Computed values

1. Ruddlesden-Popper Ba4Hf3O10, (001) film at 0% biaxial strain, space group I4/mmm: PBEsol (remark: not checked against measurements; its symmetry isn't settled) lowest zone-center optical phonon (34-atom cell, no LO-TO splitting) 21 cm-1, highest zone-center optical phonon (34-atom cell, no LO-TO splitting) 813 cm-1
2. B1-SrO/B1-BaO (111) superlattice, (m, n) = (2, 2) cation layers, stress σ = 0, space group R-3m: PBEsol (remark: not checked against measurements) lowest zone-center optical phonon (32-atom cell, no LO-TO splitting) 54 cm-1, highest zone-center optical phonon (32-atom cell, no LO-TO splitting) 419 cm-1